Calculated properties

Within PBEsol, Li8SiGeO8 in Amm2 (-1.6% uniaxial strain along [010]) (remark: doubtful) is found to have a harmonic mean of the directional hole effective masses of 2.242 m₀. hexagonal yttrium chloride (YCl3) in P6_3/m, #176 was studied in GW (G0W0 from PBE), where its calculated minimum direct band gap equals 6.119 eV. Within MACE-MPA-0+D3(BJ) (machine-learned potential), tetragonal HfGeSi2O8 in I-4m2, #119 (biaxial ε∥ = -1.6%, (001) plane) is found to have an average volume per atom of 9.9 A^3/atom. Within PET-OMat-S+D3(BJ) (machine-learned potential), InGaAlN3 in Cm is found to have an average volume per atom of 12.4 A^3/atom.